Computed values

r²SCAN+rVV10 run on GaEt3 adsorbed on Ge(100)-(2×1), with one H on each dimer atom, non-dissociative adsorption, θ = 0.78 nm⁻² finished: minimum Ga-H distance between adsorbate Ga and surface H = 1.99 Å, largest Δr(Ga–C) upon adsorption = 0.015 Å